CsMgBeCl5 in P1, triclinic
functional: DFT-HSE06
heat of formation: -1.88 eV/atom

ZnCd2Al3Bi3Se3 in Cm, monoclinic
functional: SevenNet-0 (machine-learned potential)
heat of formation: -0.30 eV/atom

Ba2LaZrO6 in C2/m, monoclinic, P = 4 GPa
functional: PET-MAD-S 1.6 (machine-learned potential)
cell volume per atom: 16.2 Å3/atom

Be2Cd2ZnHgS6 in Cm, +2.25% shear strain between [100] and [010]
functional: DFT-PBEsol
theoretical Eg^dir: 1.280 eV

SrCaP in P2/m, monoclinic
functional: HSE06+D3(BJ)
D(E) averaged from about 0.4 eV below to about 0.4 eV above EF: 0.408 states/eV per atom
maximum zone-centre vibrational frequency of the computational cell: 294.0 cm^-1
E_mix (ref. Sr2P and Ca2P, both R-3m): 1.022 meV atom⁻¹

FrCs2TaO4 in I-42m, tetragonal
functional: DFT (LDA)
heat of formation: -2.45 eV/atom

InAl3SbAs3 in P3m1, trigonal, (10-10) biaxial strain, ε = +1.5%
functional: DFT-r2SCAN
lowest optical phonon frequency at Γ (imaginary shown as negative): 41.85 cm^-1

wurtzite beryllium telluride in P6_3mc, hexagonal
functional: DFT-HSE06
theoretical Eg^dir: 3.537 eV
experimental value: BeTe (zinc blende, F-43m): smallest direct gap = 4.1 eV (300 K, optical reflection)

Zn4SSe2Te in I-42m, tetragonal
functional: DFT-r2SCAN
average electron effective mass: 0.14 m0

MoNbCN in P2_1/m, monoclinic
functional: DFT-HSE06
heat of formation: -0.47 eV/atom

Li2Be2PAs in P-6m2, hexagonal
functional: N12
single-crystal elastic constant C13: 18.59 GPa
single-crystal elastic constant C33: 40.17 GPa
single-crystal elastic constant C44: 29.38 GPa
Poisson's ratio νH in the Hill approximation: 0.175
polycrystalline longitudinal sound velocity: 6.478 km s⁻¹
transverse acoustic velocity vT in polycrystalline form: 4.066 km s⁻¹

WRh4 in I4/mmm, tetragonal
functional: DFT-r2SCAN
cell volume per atom: 14.2 Å3/atom